{"compound": "orthorhombic Fe14MnZn", "space_group": "No. 65", "system": "neutral Fe-site vacancy (VFe) (site 1 of 6), 32-atom supercell", "method": "r²SCAN", "electronic density of states near the Fermi level (within about 0.4 eV) [states/eV per atom]": 0.702, "near-EF spin polarization [%]": -55.62, "net spin magnetic moment per cell [μB]": 78.09, "maximum local spin moment [μB]": 3.374}
{"compound": "tetragonal Ca2InPd4Sb3", "space_group": "No. 115", "system": "neutral Sb-site vacancy (VSb) (4-fold site), 30-atom supercell", "method": "rev-vdW-DF2", "electronic density of states near the Fermi level (within about 0.4 eV) [states/eV per atom]": 0.526}
{"compound": "rhombohedral IrMo3RuW3", "space_group": "No. 146", "method": "HISS", "electronic density of states near the Fermi level (within about 0.4 eV) [states/eV per atom]": 0.693}
{"compound": "rhombohedral As4La8PSe3", "space_group": "No. 166", "system": "substitutional Sr on the La site (SrLa) (next to 3 As and 3 Se), substitution level 1/16", "method": "r²SCAN", "electronic density of states near the Fermi level (within about 0.4 eV) [states/eV per atom]": 0.318}